Calculated properties

[r2SCAN+rVV10 with HSE06 band edges] paraguanajuatite (Bi₂Se₃), Er at the Bi position, with chemical potentials relative to the elements of 0 eV for Er and 0 eV for Bi (remark: the guest's 4f shell is frozen; not checked against measurements): formation energy in the +2 charge state with the Fermi level at the valence band maximum = -3.32 eV, formation energy in the 0 charge state with the Fermi level at the valence band maximum = -4.09 eV, formation energy with the Fermi level at midgap = -4.09 eV
[r2SCAN with HSE06 band edges] Mg1 Se4 Zn3 in #215, Pd at the Zn position, an ordered alloy, in the growth that favours it most, with chemical potentials relative to the elements of -0.17 eV for Pd and -1.09 eV for Zn (remark: not checked against measurements): formation energy in the +1 charge state with the Fermi level at the valence band maximum = 1.01 eV, formation energy in the 0 charge state with the Fermi level at the valence band maximum = 1.63 eV, formation energy in the -1 charge state with the Fermi level at the valence band maximum = 3.16 eV, formation energy in the -2 charge state with the Fermi level at the valence band maximum = 5.82 eV, formation energy with the Fermi level at midgap = 1.63 eV